Simulation summary

At the r²SCAN+rVV10 level, a free-standing (100) slab of polar orthorhombic (Pca21) HfO$_{2}$ with 6 cation layers (polar axis c, 1×2 cell, bare, doped with 1 La for Hf and 1 F for O per 51 Å² cell, dopants in the middle layers) (remark: not checked against measurements) shows a mean doping-induced bond-vector change in cation layer 1 from the surface, averaged over both faces of 0.10 angstrom, a mean doping-induced bond-vector change in cation layer 2 from the surface, averaged over both faces of 0.14 angstrom and a mean doping-induced bond-vector change in cation layer 3 from the surface, averaged over both faces of 0.17 angstrom.

According to HSE06 (partly with r²SCAN force constants) + T-matrix and Boltzmann transport, Ti$_{\mathrm{Al}}$ in wurtzite AlN (1 × 10^20 defects per cm^3, each with charge -1 and 2 unpaired electrons, no phonon scattering by free carriers) (remark: the same calculation in r2SCAN missed its lab check on dopants that give free carriers; leaves out scattering by the defect's spin or reorientation) has a mode-averaged phonon scattering rate at 2 THz due solely to defect-induced mass disorder of 0.075 ns⁻¹, a mode-averaged phonon scattering rate at 3 THz due solely to defect-induced mass disorder of 0.44 ns⁻¹, a mode-averaged phonon scattering rate at 4 THz due solely to defect-induced mass disorder of 1.7 ns⁻¹, a mode-averaged phonon scattering rate at 6 THz due solely to defect-induced mass disorder of 22 ns⁻¹, a mode-averaged phonon scattering rate at 8 THz due solely to defect-induced mass disorder of 41 ns⁻¹ and a mode-averaged phonon scattering rate at 12 THz due solely to defect-induced mass disorder of 32 ns⁻¹.

At the PBEsol on HSE06 geometries level, a N$_{\mathrm{O}}$-Y$_{\mathrm{Hf}}$ pair in monoclinic HfO$_{2}$ (charge +3, spin 1/2, on the O site with 3 Hf at a mean 2.08 Å, about C1 symmetry, nucleus: O with 1 N at 1.36 Å and 3 Hf at 2.26 to 2.36 Å, 1.36 Å from the atom with the most spin) shows a ¹⁷O hyperfine coupling (A$_{xx}$ + A$_{yy}$ + A$_{zz}$)/3 of -6.05 MHz, an anisotropic ¹⁷O hyperfine coupling constant b (A∥ = a + 2b) of -22.0 MHz, a C$_{Q}$(¹⁷O) of -11.3 MHz and a spin-up minus spin-down electron count in the atom's Voronoi cell of 0.123 electrons.

At the ωB97M-V//ωB97X-D3(BJ) level, the ligand redistribution RuCl4(g) + AlI3(g) → RuCl3I(g) + AlClI2(g) shows a transmission coefficient κ (Eckart tunneling, highest TS, 100 °C) of 1, a transmission coefficient κ (Eckart tunneling, highest TS, 200 °C) of 1, a transmission coefficient κ (Eckart tunneling, highest TS, 300 °C) of 1 and a transmission coefficient κ (Eckart tunneling, highest TS, 400 °C) of 1.

At the r²SCAN+rVV10 level, a free-standing ZrO$_{2}$ slab (parent phase: tetragonal P42/nmc, orientation: (101), cation layers: 6) (indexed on a 3.6 × 3.6 × 5.2 Å cell, with 2 H2O taken up on each face, doped with 2 N for O and 1 O vacancy per 45 Å² cell, dopants in the middle layers) (remark: not checked against measurements) shows a N solution energy E$_{sol}$ (NH$_{3}$ as source, H$_{2}$O as by-product) of 3.016 eV per N.

At the optB88-vdW//rev-vdW-DF2 level, adsorbed H$_{2}$ on CoAl(110) (mixed Al/Co termination, Cl precoverage 7.7 nm⁻²) (slab area 0.91 × 10⁻¹⁴ cm² per cell) (remark: the same calculation in rev-vdW-DF2 missed its lab check on clean surfaces; it may split as it lands) shows a surface binding energy of the adsorbate, E$_{b}$ (negative if bound) of -0.09 eV.

At the PBEsol ΔSCF on r²SCAN+rVV10 geometries level, an F atom (bonded to Ga of the surface; F-surface Ga 1.75 Å) of reacted SF6 (split into F3S (on N), F (on N) and 2 × F (on Ga)) on pristine GaN (10$\bar{1}$0) facet (adsorbed at an areal density of 1.01/nm²) (remark: not checked against measurements; other products may be lower) shows a F 1s XPS chemical shift referenced to the F atom bonded to S in the free SF$_{6}$ molecule of -6.22 eV.

According to r2SCAN, a Ga atom (neighbours O at 1.82, 1.83, 1.85 and 1.93 Å; nearest metal In at 3.03 Å; 2.91 Å from the defect) at interstitial H (charge +1; as a hydroxyl; nearest metals Ga at 2.4 Å, Ga at 2.5 Å, Ga at 2.9 Å, Ga at 2.9 Å and In at 3.4 Å) in amorphous In-Ga-Zn oxide (In:Ga:Zn = 2:3:1) (remark: not checked against measurements; a learned potential made the glass; without the cell's charged background, about 0.2 eV higher per unit of positive charge; with the core hole its sign may differ) has an initial-state chemical shift of the Ga 1s binding energy from its mean in the defect-free film of 0.11 eV and a change in the atom's initial-state Ga 1s binding energy on introducing the defect of 0.19 eV.

At the RPBE ΔSCF on r²SCAN+rVV10 geometries level, a C atom (in CH3; bonded to 3 H, and to 3 Mo of the surface) of the adsorbed product of the step InMe3 → InMe2* + Me* on Mo(110), with half a layer of O in threefold hollows (2×1) (coverage 0.89 per nm²) (remark: its lab check passed, but had no case like this; the product may have lower forms) shows an E$_{B}$(C 1s) (E$_{F}$ = 0, calibrated to one experimental line) of 283.89 eV.

At the harmonic transition-state theory on RPBE//rev-vdW-DF2 level, the reaction Ti(CH3CH(CH3)O)4* → Ti(CH3CH(CH3)O)3* + CH3CH(CH3)O* on Si/Ti-terminated C54-TiSi2(131) (axes a < b < c) (remark: the barrier may be too low, as DFT didn't follow the whole path) shows a log10(k$_{f}$/s⁻¹) at 200 °C of 12.5, a log10(k$_{f}$/s⁻¹) at 300 °C of 12.5, a log10(k$_{f}$/s⁻¹) at 400 °C of 12.6, a 300 °C reverse rate constant per site at unit coverages, log10(k/s⁻¹) of -4.5 and a log10 of the reaction probability per incident gas molecule at 300 °C of -0.5.

According to r²SCAN+rVV10, a free-standing (110) slab of monoclinic (P21/c) Hf$_{0.5}$Zr$_{0.5}$O$_{2}$ with 8 cation layers (layered Hf/Zr ordering, 1 adsorbed HF per face, 38 Å² surface cell) (remark: not checked against measurements) has a surface stress component parallel to the 5.27 Å lattice vector (positive = tensile) of -1.35 N/m, a diagonal component of the surface stress tensor perpendicular to the 5.27 Å lattice vector (tension taken as positive) of 0.65 N/m and a magnitude of the surface stress f$_{xy}$ (x along the 5.27 Å cell edge) of 0.07 N/m.

According to r²SCAN+rVV10, initially bare ZrN(100), after replacing 7.2 N per nm² by 2 O each (0.84 nm² cell) (remark: a rebuilt layer, which a real surface needn't reach) has a φ of 3.34 eV and a change in work function from the unmodified surface of 1.05 eV.

At the TASK on r²SCAN geometries level, orthorhombic Pmc2₁ MgZnO$_{2}$ with Zr at 1.3×10²¹ cm⁻³ on 6.25% of Mg sites (periodically doped ordered alloy, neutral impurities, r2SCAN cell parameters from before doping, excluding SOC) (remark: the same calculation in HSE06 missed its lab check) shows a Burstein–Moss shift of the undoped host at the same electron concentration in the rigid-band approximation of 1.508 eV, an optical effective mass of the undoped host in the rigid-band approximation at the same electron concentration of 0.599 m0 and an unscreened plasmon energy of the undoped host at matched electron density in the rigid-band approximation (RBA) of 2.47 eV.

At the PBEsol level, the band of the bend of CH bonded to two C and Pt (mixed with the C-C stretch of CH bonded to two C and Pt; antisymmetric deformation of CH3 bonded to Pt; the highest in wavenumber of 5 such; one mode per cell) at the reacting site after the step Pt(MeCp)Me3 → C9H15Pt* + H* (Pt(MeCp)Me3 dissociates at a C-H bond of the ring's methyl) on Ru(0001) with a (2×2) O adlayer at quarter-monolayer coverage in hcp hollows (computational cell 1.0 nm² in area) (remark: such values missed their lab check in r2SCAN+rVV10; the product may have lower forms) shows a harm. freq. of 1403 cm-1.

According to HSE06 on r²SCAN geometries, an O atom (bonded to 3 Ga; 3.92 Å from the defect) at interstitial H (charge -1; as H on metal; nearest metals Ga at 1.6 Å, Ga at 2.0 Å, Ga at 3.1 Å, Ga at 3.6 Å and Ga at 3.6 Å) in amorphous Ga$_{2}$O$_{3}$ (a-Ga$_{2}$O$_{3}$) (remark: such values missed their lab check; a learned potential made the glass; usually not the lowest form at this charge) has a ¹⁷O C_Q of 4.00 MHz.

According to r2SCAN, a Ga$_{\mathrm{Al}}$-Hf$_{\mathrm{Al}}$ pair in alpha-Al$_{2}$O$_{3}$ (in the q = -1 charge state) (remark: such values missed their lab check) has an O 1s ΔBE (initial state, defective minus perfect crystal, 3-atom average at 1.9 Å from the defect center) of -1.29 eV, an O 1s ΔBE (initial state, defective minus perfect crystal, 3-atom average at 2.7 Å from the defect center) of -0.38 eV and an O 1s ΔBE (initial state, defective minus perfect crystal, 3-atom average at 3.1 Å from the defect center) of -0.62 eV.

At the HSE06 on r²SCAN geometries level, an In atom (bonded to 5 O; to 6 O without the defect; 2.38 Å from the defect) at an O vacancy (charge 0; the missing O was bonded to 2 In, 1 Ga and 1 Zn; nearest metals Zn at 1.7 Å, Ga at 1.7 Å, In at 2.4 Å, In at 2.4 Å and Ga at 3.3 Å) in amorphous In-Ga-Zn oxide (In:Ga:Zn = 4:1:1) (remark: such values missed their lab check, which had only other elements; a learned potential made the glass; the sign means little, as η is near 1) shows a QCC C_Q for In-115 of -151 MHz.

At the PBEsol on r²SCAN geometries level, dissolved Ge in RuSi (Pm-3m) (rich limits set by the pure elements or spontaneous vacancies, ignoring other compounds) (remark: the same calculation in r2SCAN missed its lab check) shows an activation energy for Si-vacancy-mediated diffusion at equilibrium under Ru-rich conditions, referenced to the most stable site of 1.90 eV and an activation energy for Si-vacancy-mediated diffusion at equilibrium under Si-rich conditions, referenced to the most stable site of 2.82 eV.

According to RPBE on rescaled r²SCAN geometries, an extra Ar atom in amorphous WN (mean over cells, without zero-point energy) (remark: not checked against measurements; leaves out a cell with no converged saddle; for H in metallic glasses such barriers are mostly above the measured ones; a learned potential made the glass) has an E$_{a}$,perm per atom (Ar gas reference) of 9.58 eV.

According to r²SCAN+rVV10, a free-standing (001) film of 6 cation layers cut from monoclinic (P21/c) HfO2 (2×1 cell, bare, doped with 1 Ca for Hf and 1 O vacancy per 53 Å² cell, dopants in the outermost cation layer) (remark: not checked against measurements) has a mean change on doping in the bond vectors of cation layer 1, counted from the face near the dopants of 0.71 angstrom, a mean change on doping in the bond vectors of cation layer 2, counted from the face near the dopants of 0.17 angstrom, a mean change on doping in the bond vectors of cation layer 3, counted from the face near the dopants of 0.06 angstrom, a mean change on doping in the bond vectors of cation layer 4, counted from the face near the dopants of 0.03 angstrom, a mean change on doping in the bond vectors of cation layer 5, counted from the face near the dopants of 0.01 angstrom and a mean change on doping in the bond vectors of cation layer 6, counted from the face near the dopants of 0.01 angstrom.

At the HSE06-D3//r²SCAN+rVV10 level, the SiH$_{2}$Cl$_{2}$/β-Si$_{3}$N$_{4}$(10$\bar{1}$0) adsorption system with site densities of 4.5 per nm² for NH$_{2}$ and 4.5 per nm² for NH (intact molecule, surface coverage 0.76 nm^-2) (remark: not checked against measurements) shows an adsorption energy, negative when adsorption is favourable of -1.12 eV.

At the optB86b-vdW on r²SCAN geometries level, vacancy-mediated migration of cadmium in orthorhombic nickel silicide Ni$_{2}$Si (Pnma, #62) (Ni-site species + V_Ni pair, cell setting with b < a < c) (remark: not checked against measurements; activation energies built on it missed their lab check) shows a migration energy along [100] of 1.33 eV, an upper bound on the migration barrier within the (001) plane of 1.36 eV, an upper bound on the migration barrier for three-dimensional diffusion of 1.69 eV and an energy of the highest solute–vacancy exchange transition state above the lowest-energy solute–vacancy pair of 1.07 eV.

At the RPBE//r²SCAN+rVV10 level, the etch step CH3F(g) → CH3 (near the surface, with no covalent bond to it) + F (on 2 Mo) (CH3F breaking its C-F bond) on monolayer MoS2, with one top S in 16 missing (1.40 nm² cell) (remark: not checked against measurements; its electronic state is in doubt) shows an activation barrier relative to the adsorbed reactants of 1.43 eV, a TS energy relative to isolated reactants of 1.55 eV, a reverse activation barrier of 0.40 eV and an overall activation energy (maximum energy increase from any state to any subsequent state) of 1.55 eV.

According to r2SCAN, the phosphorus vacancy at the full screw dislocation in cubic indium phosphide InP (F$\bar{4}$3m, #216) (Burgers vector 1/2⟨110⟩, line along ⟨110⟩, core structure: glide set, reconstructed with a double period, one defect per 16.7 Å of line) (remark: this method missed its lab check in Si; may include the metastable core's own relaxation) has an E$_{b}$ to the dislocation (E$_{b}$ > 0 attractive), E$_{F}$ − E$_{VBM}$ = 0.25 eV of 1.57 eV and an E$_{b}$ to the dislocation (E$_{b}$ > 0 attractive), E$_{F}$ − E$_{VBM}$ = 0.93 eV of 1.82 eV.